{"compound": "KRbAg2O4", "space_group": "Amm2", "system": "at 7.5 GPa", "method": "r2SCAN", "remark": "without LO-TO splitting", "highest optical phonon frequency at Γ [cm-1]": 630}
{"compound": "CSi₃", "space_group": "No. 187", "system": "(0001) in-plane biaxial strain of +2.25%", "method": "GFN1-xTB (tight binding)", "remark": "without LO-TO splitting", "highest optical phonon frequency at Γ [cm-1]": 671}